First-principles data

According to r²SCAN, a neutral nickel-on-manganese antisite in MnNi2Zn (P4/mmm) (32-atom simulation cell, with respect to the elemental phases) has a formation energy of 0.96 eV.

According to PET-OMat-S (machine-learned potential), a neutral S vacancy (site 4 of 4) in a sheet of Hf3PtS8 (36-atom cell, from the pure elements) has a formation energy of 1.57 eV.

According to LDA, a neutral La vacancy in La2Ni3P4 (P-4m2) (36-atom cell, from the pure elements) (remark: doubtful: it includes the strain energy of another functional's geometry) has a formation energy of 5.34 eV.

According to LDA, a neutral selenium-site vacancy (site 2 of 2) in Cd5Zn5S8Se2 (Cm) (40-atom simulation cell, with respect to the elemental phases) (remark: doubtful: it includes the strain energy of another functional's geometry) has a formation energy of 3.30 eV.

At the r2SCAN+SOC level, a neutral yttrium-site vacancy (site 3 of 3) in LaY5Al4 (P4/mmm) (40-atom simulation cell, with respect to the elemental phases) (remark: doubtful: it includes the strain energy of another functional's geometry) shows a formation energy of 1.70 eV.

At the PBEsol level, a neutral Br vacancy in Rb2PdI2Br4 (I4/mmm) (36-atom cell, from the pure elements) shows a formation energy of 1.33 eV.

At the HSE06 level, a neutral selenium-on-carbon antisite in Hf2CSe (P6_3/mmc) (32-atom simulation cell, with respect to the elemental phases) (remark: doubtful: it includes the strain energy of another functional's geometry) shows a formation energy of 2.44 eV.

According to LAK, a neutral antimony-on-arsenic antisite (next to 1 Al and 3 Ga) in Ga2Al2As3Sb (P3m1) (32-atom simulation cell, with respect to the elemental phases) (remark: doubtful: it includes the strain energy of another functional's geometry) has a formation energy of 0.85 eV.